V2Ag3O8 (space group P-1); r2SCAN+U (remark: the magnetic order is undecided); net magnetic moment μ 0.1 μ_B/atom